DFT results

At the DFT-r2SCAN level, intermetallic Ba<sub>2</sub>Pd<sub>6</sub>GaBi [#12] shows a formation energy of -0.59 eV atom⁻¹.
According to r2SCAN+rVV10, BCsK<sub>2</sub>S<sub>3</sub> [#59] has a formation energy of -1.21 eV atom⁻¹.
At the r2SCAN+rVV10 level, H<sub>3</sub>O<sub>5</sub>Tc [#1] shows a formation energy of -1.25 eV atom⁻¹.
At the DFT-r2SCAN level, HfNi<sub>7</sub>P<sub>2</sub> (hafnium nickel phosphide) [#139] shows a formation energy of -0.52 eV atom⁻¹.
At the r2SCAN+U level, MnCmGeO<sub>5</sub> [#2] shows a formation energy of -2.55 eV atom⁻¹.
According to r2SCAN+rVV10, ClFr<sub>3</sub>H<sub>2</sub> [#164] has a formation energy of -0.89 eV atom⁻¹.
According to r2SCAN+rVV10, CsTl<sub>2</sub>U<sub>3</sub>S<sub>8</sub> (cesium thallium uranium sulfide) [#8] has a formation energy of -1.40 eV atom⁻¹.
According to DFT-r2SCAN, AgHg(CO3)2 [C2/c] has a formation energy of -0.94 eV atom⁻¹.
According to r2SCAN+rVV10, Tl<sub>2</sub>PaPuSe<sub>4</sub> (thallium protactinium plutonium selenide) [#10] has a formation energy of -1.27 eV atom⁻¹.
At the DFT-r2SCAN level, AsMn<sub>2</sub>PSr [#107] shows a formation energy of -0.96 eV atom⁻¹.
According to DFT-r2SCAN, Mg<sub>16</sub>Al<sub>12</sub>Ge (magnesium aluminum germanide) [#8] has a formation energy of -0.01 eV atom⁻¹.
According to DFT-r2SCAN, ZnCo2Te4 [Fd-3m] has a formation energy of -0.20 eV atom⁻¹.
According to r2SCAN+rVV10, In<sub>7</sub>Cl<sub>9</sub> (indium chloride) [#205] has a formation energy of -1.14 eV atom⁻¹.
At the r2SCAN+rVV10 level, Fr<sub>2</sub>NaCmCl<sub>6</sub> [#225] shows a formation energy of -2.46 eV atom⁻¹.
At the DFT-r2SCAN level, AsCNbZr [#164] shows a formation energy of -0.97 eV atom⁻¹.
According to DFT-r2SCAN, Ca<sub>2</sub>FeIr<sub>3</sub>Si<sub>4</sub> (calcium iron iridium silicide) [#115] has a formation energy of -0.78 eV atom⁻¹.